DFT results

According to HISS+SOC, the (110) surface of La3Zn2Al (space group P4/mmm) (10.4 Å film) (remark: doubtful: it includes the strain energy of another functional's geometry) has a surface energy of 0.8 J/m2.
According to PET-OMat-S (machine-learned potential), the (10-10) facet of Y2ZrN3 (space group P-3m1, #164) (film thickness 5.8 Å) has a surface energy of 1.9 J/m2.
According to r2SCAN, the (100) facet of Al3PAs2 (space group Cmc21, #36) (film thickness 11.9 Å) has a surface energy of 0.8 J/m2.
According to r2SCAN+D3(BJ), the (110) facet of CsCaBr3 (space group Cmcm, #63) (film thickness 12.4 Å) has a surface energy of 0.3 J/m2.
According to EAM (force field), the (001) facet of W2Mo5 (space group I4/mmm, #139) (film thickness 11.0 Å) has a surface energy of 2.4 J/m2.
At the HISS level, the (100) facet of Hf2Ta3Si4 (space group P21/c, #14) (film thickness 12.8 Å) (remark: doubtful: it includes the strain energy of another functional's geometry) shows a surface energy of 2.1 J/m2.
At the HSE06 level, the (100) facet of In2AlPAs2 (space group I-4m2, #119) (film thickness 6.2 Å) shows a surface energy of 0.7 J/m2.
At the LDA level, the (11-20) facet of Zr3VIn2C2 (space group P3m1, #156) (film thickness 6.5 Å) (remark: doubtful: it includes the strain energy of another functional's geometry) shows a surface energy of 2.2 J/m2.
At the PBEsol level, the (10-10) facet of Ta2Ni3Zn (space group P63/mmc, #194) (film thickness 4.2 Å) shows a surface energy of 2.8 J/m2.
According to N12, the (0001) facet of Ti3Mo2 (space group R-3m, #166) (film thickness 18.3 Å) (remark: doubtful: it includes the strain energy of another functional's geometry) has a surface energy of 2.5 J/m2.
At the SCAN+rVV10 level, the (11-20) surface of MgSc4C2S (space group P-6m2) (8.4 Å film) (remark: doubtful: it includes the strain energy of another functional's geometry) shows a surface energy of 1.7 J/m2.
At the PET-OMat-S (machine-learned potential) level, the (100) surface of MnGaAl2 (space group I4/mmm) (3.7 Å film) shows a surface energy of 1.2 J/m2.
At the rMS-RPBEl level, the (110) facet of Ti3FeRh2 (space group P4/mmm, #123) (film thickness 8.2 Å) (remark: doubtful: it includes the strain energy of another functional's geometry) shows a surface energy of 2.2 J/m2.
At the WC level, the (110) facet of MgTi2Mo (space group P4/mmm, #123) (film thickness 6.8 Å) (remark: doubtful: it includes the strain energy of another functional's geometry) shows a surface energy of 2.0 J/m2.
At the r2SCAN level, the (10-10) surface of FrMnBr3 (space group P63/mmc) (19.8 Å film) (remark: not the ground state) shows a surface energy of 0.1 J/m2.
At the HSE06 level, the (010) surface of La2PtSn2 (space group C2/m) (4.6 Å film) (remark: doubtful: it includes the strain energy of another functional's geometry) shows a surface energy of 1.1 J/m2.